Simulation summary

## ordered Zr₂Al₀.₇₅In₀.₂₅ (space group Imm2)
MACE-MPA-0 (machine-learned potential) results
transverse sound velocity v_t of the polycrystalline aggregate: 2.907 km s⁻¹
Debye temperature from elastic constants: 350.4 K

## Ni₂AuZn (space group P4/mmm)
HISS results
remark: doubtful: the cell isn't fully relaxed
transverse sound velocity v_t of the polycrystalline aggregate: 1.602 km s⁻¹
Debye temperature from elastic constants: 224.2 K

## Sn₂SiGe₃Se₁₂ (space group P1)
PET-MAD-S 1.6+D3(BJ) (machine-learned potential) results
transverse sound velocity v_t of the polycrystalline aggregate: 1.729 km s⁻¹
Debye temperature from elastic constants: 188.9 K

## Ru3WNi2Cu2Al8 (space group Fmmm)
GGA-PBEsol results
transverse sound velocity v_t of the polycrystalline aggregate: 2.903 km s⁻¹
Debye temperature from elastic constants: 411.8 K

## Zn3CoTe4O12 (space group P-1)
MACE-MPA-0 (machine-learned potential) results
transverse sound velocity v_t of the polycrystalline aggregate: 2.384 km s⁻¹
Debye temperature from elastic constants: 341.7 K

## K2YScTe8 (space group P422)
GGA-PBEsol results
transverse sound velocity v_t of the polycrystalline aggregate: 1.812 km s⁻¹
Debye temperature from elastic constants: 188.7 K

## Cu₃TaNbO₈ (space group P1)
HSE results
remark: not the ground state
transverse sound velocity v_t of the polycrystalline aggregate: 2.991 km s⁻¹
Debye temperature from elastic constants: 438.1 K

## HfNi₂Ru₄Zn (space group Amm2)
r²SCAN results
transverse sound velocity v_t of the polycrystalline aggregate: 2.554 km s⁻¹
Debye temperature from elastic constants: 357.4 K

## AuAlSeS (space group Cm)
GGA-PBEsol results
transverse sound velocity v_t of the polycrystalline aggregate: 1.930 km s⁻¹
Debye temperature from elastic constants: 235.2 K

## Co₂Pt₂Ni₄SiGe₃ (space group I4mm)
PET-OMat-S (machine-learned potential) results
transverse sound velocity v_t of the polycrystalline aggregate: 2.202 km s⁻¹
Debye temperature from elastic constants: 315.1 K

## Cu₄In₄Se₅S₃ (space group Imm2)
PET-MAD-S 1.6 (machine-learned potential) results
transverse sound velocity v_t of the polycrystalline aggregate: 2.042 km s⁻¹
Debye temperature from elastic constants: 239.1 K

## ordered Ir₂Si₀.₅Ge₀.₅ (space group Pmn2₁)
MACE-MPA-0 (machine-learned potential) results
transverse sound velocity v_t of the polycrystalline aggregate: 2.371 km s⁻¹
Debye temperature from elastic constants: 329.9 K

## Rb₈Na₄BiAs₃ (space group Imm2)
GGA-PBEsol results
transverse sound velocity v_t of the polycrystalline aggregate: 1.549 km s⁻¹
Debye temperature from elastic constants: 153.9 K

## ordered MgSb₁.₅As₀.₅ (space group Cm)
PET-OMAD-S (machine-learned potential) results
transverse sound velocity v_t of the polycrystalline aggregate: 2.003 km s⁻¹
Debye temperature from elastic constants: 224.3 K

## LaY₂BiTe₂ (space group C2/m)
r²SCAN results
transverse sound velocity v_t of the polycrystalline aggregate: 2.087 km s⁻¹
Debye temperature from elastic constants: 218.8 K

## In₂Al₃P₄Sb (space group R3m)
GGA-PBEsol results
transverse sound velocity v_t of the polycrystalline aggregate: 3.046 km s⁻¹
Debye temperature from elastic constants: 350.1 K

## Mg₂Ta₄Se₃S₅ (space group Pm)
r²SCAN results
transverse sound velocity v_t of the polycrystalline aggregate: 2.810 km s⁻¹
Debye temperature from elastic constants: 347.8 K

## CsRbSnBr₆ (space group F-43m)
GGA-PBEsol results
transverse sound velocity v_t of the polycrystalline aggregate: 1.214 km s⁻¹
Debye temperature from elastic constants: 123.9 K

## Zr₆C₃N (space group C2)
r²SCAN results
transverse sound velocity v_t of the polycrystalline aggregate: 4.226 km s⁻¹
Debye temperature from elastic constants: 558.7 K

## Hf₄AgAu₃Cu₁₆ (space group P-43m)
MACE-MPA-0 (machine-learned potential) results
transverse sound velocity v_t of the polycrystalline aggregate: 2.304 km s⁻¹
Debye temperature from elastic constants: 318.3 K

## Cd₂Zn₃S₂Se₃ (space group Imm2)
GGA-PBEsol results
transverse sound velocity v_t of the polycrystalline aggregate: 2.107 km s⁻¹
Debye temperature from elastic constants: 247.1 K

## Y₆Ga₂Se₉S₃ (space group P1)
MACE-MPA-0 (machine-learned potential) results
transverse sound velocity v_t of the polycrystalline aggregate: 2.222 km s⁻¹
Debye temperature from elastic constants: 250.5 K

## PtI2Br (space group C2/c)
PET-OMat-S+D3(BJ) (machine-learned potential) results
transverse sound velocity v_t of the polycrystalline aggregate: 1.306 km s⁻¹
Debye temperature from elastic constants: 138.2 K

## MnCo₃Ni₄Al₈ (space group I4/mmm)
MACE-MPA-0 (machine-learned potential) results
transverse sound velocity v_t of the polycrystalline aggregate: 3.781 km s⁻¹
Debye temperature from elastic constants: 548.8 K